First-principles data

At the r2SCAN meta-GGA level, BaNiZn11 (space group C2/m) shows a product of resistivity and electron mean free path along the least favourable axis of 16.0 ×10⁻¹⁶ Ω m². According to r2SCAN meta-GGA, orthorhombic F2 H1 K3 (space group Immm) has a mean atomic volume of 19.8 Å3/atom. At the r²SCAN + spin-orbit coupling level, monoclinic Br3 Nb1 Te1 (space group P2/c) shows a hole-band spin splitting of 0.00 meV, a linear-in-k valence-band spin-splitting parameter of 0.00 eV Å, a CB spin splitting of 0.00 meV and a conduction band spin splitting parameter α$_{c}$ of 0.00 eV Å. At the r²SCAN+rVV10 level, Bi4MnSe7 (space group C2/m) shows a Weiss temperature of -80 K. At the r²SCAN+rVV10 level, rhombohedral Cl2 H2 U1 (space group R$\bar{3}$m) shows a magnetic moment per atom of 0.40 Bohr magnetons per atom. At the r2SCAN meta-GGA level, SrLu2O4 (space group Pnma) shows a m$_{e}$* (DOS) of 0.75 m_0, an effective conduction band density of states (300 K) of 1.6e+19 cm⁻³, an energy separation between the two lowest conduction bands of 0.43 eV, a m$_{h}$ of 2.9 m_0, a hole DOS effective mass of 5.1 m_0 and a N$_{v}$ at room temperature of 2.9e+20 cm⁻³. According to r2SCAN meta-GGA, rhombohedral C5 Mo1 Zr4 (space group R$\bar{3}$m) has a mean atomic volume of 12.4 Å3/atom. According to r2SCAN meta-GGA, rhombohedral Ir1 Sc3 Zn8 (space group R3m) has a G of 64.7 GPa, a Young's modulus of elasticity of 161 GPa, a Poisson's ratio σ of 0.25, a ρ$_{calc}$ of 7.62 g cm⁻³, a bulk modulus −V(∂P/∂V) of 105 GPa and a universal anisotropy index A^U of 0.04. At the r²SCAN+rVV10 level, monoclinic Cl6 Cs1 K3 Rb2 (space group C2/m) shows a m$_{e}$* (DOS) of 0.44 m_0, an effective conduction band density of states (300 K) of 7.3e+18 cm⁻³, an energy separation between the two lowest conduction bands of 0.74 eV, a m$_{h}$ of 4.7 m_0, a hole DOS effective mass of 7.4 m_0 and a N$_{v}$ at room temperature of 5e+20 cm⁻³. Measurements on ZnS (P63mc) find a band gap of 3.85 eV (4H). At the r2SCAN meta-GGA level, 4H-ZnS shows a r2SCAN-calculated gap in the absence of spin-orbit effects of 2.74 eV. According to r2SCAN meta-GGA, tetragonal Fe1 Ir12 Mn3 (space group P4/mmm) has a G of 163 GPa, a Young's modulus of elasticity of 413 GPa, a Poisson's ratio σ of 0.26, a ρ$_{calc}$ of 18.9 g cm⁻³, a bulk modulus −V(∂P/∂V) of 291 GPa and a universal anisotropy index A^U of 0.52. At the r²SCAN+rVV10 level, rhombohedral Au1 La1 S1 (space group R$\bar{3}$m) shows an average La Bader charge of 1.87 e, an average Au Bader charge of -0.66 e and an average S Bader charge of -1.21 e. According to r2SCAN meta-GGA, Y4Mo2Si3C3 (space group C2/c) has a plasma energy ħω_p of 2.06 eV, a Fermi velocity v$_{F}$ (rms) of 2.67 ×10⁵ m/s, a ρλ of 34.4 ×10⁻¹⁶ Ω m², a ħω_p,min of 1.77 eV, a highest plasma frequency ω$_{p}$ in any direction of 2.22 eV and an electrical resistivity times electron mean free path (ρ·λ) for transport along the best axis of 30.6 ×10⁻¹⁶ Ω m². At the r2SCAN meta-GGA level, Sr2NiAgP2 (space group P-6m2) shows a plasma energy ħω_p of 3.38 eV, a Fermi velocity v$_{F}$ (rms) of 5.42 ×10⁵ m/s, a ρλ of 26.5 ×10⁻¹⁶ Ω m², a ħω_p,min of 0.30 eV, a highest plasma frequency ω$_{p}$ in any direction of 4.13 eV and an electrical resistivity times electron mean free path (ρ·λ) for transport along the best axis of 17.9 ×10⁻¹⁶ Ω m². According to r2SCAN meta-GGA, tetragonal Ge2 Nb1 Sc2 (space group P4/mbm) has a plasma energy ħω_p of 2.13 eV, a Fermi velocity v$_{F}$ (rms) of 3.09 ×10⁵ m/s, a ρλ of 35.0 ×10⁻¹⁶ Ω m², a ħω_p,min of 1.11 eV, a highest plasma frequency ω$_{p}$ in any direction of 2.49 eV and an electrical resistivity times electron mean free path (ρ·λ) for transport along the best axis of 26.2 ×10⁻¹⁶ Ω m². According to r²SCAN + spin-orbit coupling, monoclinic O7 P2 Pd2 (space group C2/c) has a r2SCAN band gap with spin-orbit coupling of 1.14 eV. At the r2SCAN meta-GGA level, orthorhombic Co1 Fe3 Ti4 (space group Pmmm) shows a lightness in the CIE L*a*b* color space of 78, a CIELAB a* (+ red, − green) of 2, a CIELAB b* of 0.00 and a C* (CIELAB color) of 2. According to r2SCAN meta-GGA, Ruddlesden–Popper Sr$_{3}$Ru$_{2}$O$_{7}$ (space group Ccce) has a 4d-projected electron count per Ru site in the occupied bands of 5.9, a centroid of the occupied Ru 4d PDOS (E$_{F}$ = 0) of -4.25 eV, a 2p-projected electron count per O site in the occupied bands of 5.1 and a centroid of the occupied O 2p PDOS (E$_{F}$ = 0) of -4.36 eV. According to r²SCAN+U, ludwigite Ni$_{5}$SnO$_{4}$(BO$_{3}$)$_{2}$ has a magnetic moment per atom of 0.00 Bohr magnetons per atom. At the r2SCAN meta-GGA level, La5Y3 (space group P4/mmm) shows a plasma energy ħω_p of 3.02 eV, a Fermi velocity v$_{F}$ (rms) of 3.56 ×10⁵ m/s, a ρλ of 20.7 ×10⁻¹⁶ Ω m², a ħω_p,min of 1.38 eV, a highest plasma frequency ω$_{p}$ in any direction of 3.57 eV and an electrical resistivity times electron mean free path (ρ·λ) for transport along the best axis of 14.8 ×10⁻¹⁶ Ω m². According to r2SCAN meta-GGA, Mg5RhAu6 (space group Immm) has a C11 of 159 GPa, a C12 of 110 GPa, a C13 of 57.6 GPa, a C22 of 113 GPa, a C23 of 101 GPa and a C33 of 153 GPa. According to r²SCAN + spin-orbit coupling, monoclinic Mn2 S1 Se3 (space group Pm) has a magnetic anisotropy energy density of 0.67 MJ/m³, a magnetocrystalline anisotropy energy of 0.25 meV per magnetic atom, a magnetocrystalline anisotropy field μ₀H_A of 2.9 T, a magnetic hardness parameter κ of 1.59, an upper bound on (BH)_max of 67 kJ/m³ and a spin magnetization μ₀M of 0.58 T. At the r2SCAN meta-GGA level, MgNi2Al (space group P4/mmm) shows a mean atomic volume of 12.7 Å3/atom. At the r2SCAN meta-GGA level, orthorhombic Nd1 Pd1 Sn1 (space group Pnma) shows a volume-specific absorption cross-section σ$_{abs}$/V of a small sphere in H₂O (400–700 nm) of 17 μm²/μm³ and a volume-specific absorption cross-section σ$_{abs}$/V of a small sphere in H₂O (700–1350 nm) of 7.6 μm²/μm³.